Computed values

DFT (PBEsol) run on trigonal NaGeO6I (P312) finished: calculated band gap = 2.5 eV
r2SCAN meta-GGA run on orthorhombic LaYCo2Ge2Si4 (Amm2) finished: calculated band gap = 0.0 eV
optB88-vdW run on monoclinic SnTiSi2O7 (C2), on the lattice of SnZrSi2O7 finished: calculated band gap = 1.8 eV
DFT (PBEsol) run on cubic Mo6RuCo (Pm-3), on the lattice of V6RuCo finished: calculated band gap = 0.0 eV
DFT (PBEsol) run on wurtzite CdSe (P63mc), at 2 GPa finished: calculated band gap = 0.6 eV [experiment: CdSe (wurtzite, P63mc) at ambient pressure: band gap = 1.73 eV]
HSE06 hybrid DFT run on Cd6Te4SSe (Cm) finished: calculated band gap = 1.6 eV
r²SCAN+rVV10 run on orthorhombic NaLiO (Cmmm) finished: calculated band gap = 2.0 eV
HSE12 run on rhombohedral ordered Cd0.5Hg0.5Se0.5Te0.5 (R3m), +1% biaxial strain in the (0001) plane finished: calculated band gap = 0.5 eV